Simulation summary

According to VASP (RPBE), Ru3Os/Os(0001), 50 °C, 1000 Pa (remark: counted from water less hydrogen) has a ΔE_O of -0.15 eV.